Crystal, Symmetry, Method, Bulk modulus [GPa]
trigonal In2ScN3, "P-3m1, no. 164", SevenNet-0 (machine-learned potential), 161